Simulation summary

1. NaH (sodium hydride) (space group No. 225), +1.2% uniaxial strain along [001]: PBEsol density 1.438 g/cm³, mean distance to the nearest neighbour 2.390 Å, shortest distance from Na to its first shell of neighbours 2.390 Å, longest distance from Na to its first shell of neighbours 2.425 Å, mean transverse strain -0.240 % [measured: unstrained NaH (Fm-3m): density = 1.39 g/cm³ (relative density)]
2. Heusler MnNi$_{2}$Sn (space group No. 225), -2% uniaxial strain along [110]: MACE-MPA-0 (machine-learned potential) energy relative to the unstrained cell 1.371 meV/atom, uniaxial stress, positive in tension -1.446 GPa